Computed values

Calculations on anatase TiO$_2$ co-doped with 1 La on Ti and 1 F on O sites per 8 formula units (lowest-energy configuration found, zero stress, space group Cm, ideal anatase axes with a ≤ b) with DFT-LDA (remark: the same calculation in r2SCAN+rVV10 missed its lab check; functionals give different space groups; the cell is polar, so this may be a frozen ferroelectric's response) yield a c-axis soft-mode contribution normalized to the c-axis ionic dielectric constant of 0.16.